First-principles data

GaN (gallium nitride), Al hopping between interstitial positions, +1 charge state by HSE => migration energy barrier Em parallel to the (0 0 1) plane 1.44 eV